{"formula": "IrCo", "sg": "R-3m", "case": "(11-20) surface, 7.8 Å film", "xc": "DFT (PBE)", "remark": "doubtful: it includes the strain energy of another functional's geometry", "surface energy γ [J m⁻²]": 2.94}
{"formula": "B2 CuSc", "sg": "Pm-3m", "case": "(1 1 0) facet, slab thickness = 4.6 Å", "xc": "revPBE", "remark": "doubtful: it includes the strain energy of another functional's geometry", "surface energy γ [J m⁻²]": 1.16}
{"formula": "Cd5S3Se2", "sg": "R-3m", "case": "(11-20) facet, slab thickness = 4.0 Å", "xc": "DFT (PBE)", "surface energy γ [J m⁻²]": 0.32}
{"formula": "TaTiRu2", "sg": "P4/mmm", "case": "(110) surface, 6.6 Å film", "xc": "PET-OMAD-S (machine-learned potential)", "surface energy γ [J m⁻²]": 2.44}
{"formula": "Hf3Ge2", "sg": "P4/mbm", "case": "(1 0 0) facet, slab thickness = 10.6 Å", "xc": "DFT (PBE)", "remark": "doubtful: it includes the strain energy of another functional's geometry", "surface energy γ [J m⁻²]": 2.17}
{"formula": "perovskite magnesium metagermanate", "case": "(0 0 1) facet, slab thickness = 7.4 Å", "xc": "WC", "remark": "doubtful: it includes the strain energy of another functional's geometry", "surface energy γ [J m⁻²]": 1.40}
{"formula": "hafnium(IV) silicate", "sg": "Cmmm", "case": "(0 1 0) facet, slab thickness = 9.8 Å", "xc": "SevenNet-0 (machine-learned potential)", "surface energy γ [J m⁻²]": 1.28}
{"formula": "In3P2Sb", "sg": "Imm2", "case": "(010) surface, 12.9 Å film", "xc": "DFT (PBE)", "remark": "doubtful: it includes the strain energy of another functional's geometry", "surface energy γ [J m⁻²]": 0.58}
{"formula": "K2BrI", "sg": "P4/mmm", "case": "(1 1 0) facet, slab thickness = 14.8 Å", "xc": "PET-OMAD-S+D3(BJ) (machine-learned potential)", "surface energy γ [J m⁻²]": 0.32}
{"formula": "hafnium metal", "sg": "Fm-3m", "case": "(1 1 0) facet, slab thickness = 4.7 Å", "xc": "rSCAN", "remark": "doubtful: it includes the strain energy of another functional's geometry", "surface energy γ [J m⁻²]": 1.84}
{"formula": "Pt2GeSi", "sg": "Pmc21", "case": "(0 1 0) facet, slab thickness = 18.3 Å", "xc": "DFT (PBE)", "surface energy γ [J m⁻²]": 1.58}
{"formula": "hafnium titanate", "sg": "Pc", "case": "(0 1 0) facet, slab thickness = 15.8 Å", "xc": "DFT (PBEsol)", "surface energy γ [J m⁻²]": 0.78}